{"formula": "a Si dangling bond (backed by two Si and one Ge) near the interface of HfO2/SiO2 on Si0.75Ge0.25(001) strained to Si", "case": "0.4 Å into the Si0.75Ge0.25 from interface 1, the upper (001) face of Si0.75Ge0.25 against SiO2, total charge 0, reaction: Si• + NH3 → Si-NH2 + H", "xc": "DFT-r2SCAN", "remark": "one path at one site in one model; the bonds that change differ from those named; the released atom ends up bonded, not free; not checked against measurements", "energy of the initial state relative to the neutral dangling bond alone and NH3 in the gas [eV]": -0.77, "energy of the transition state relative to the neutral dangling bond alone and NH3 in the gas [eV]": 0.64}
{"formula": "an As dangling bond (backed by three Ga) near the interface of HfO2 on GaAs(110)", "case": "1.2 Å into the GaAs from interface 2, the lower (110) face of GaAs against HfO2, total charge 0, reaction: As• + NH3 → As-NH2 + H", "xc": "DFT-HSE06", "remark": "one path at one site in one model; the released atom ends up bonded, not free; not checked against measurements", "energy of the initial state relative to the neutral dangling bond alone and NH3 in the gas [eV]": -0.13, "energy of the transition state relative to the neutral dangling bond alone and NH3 in the gas [eV]": 2.15, "energy of the final state relative to the neutral dangling bond alone and NH3 in the gas [eV]": 1.82}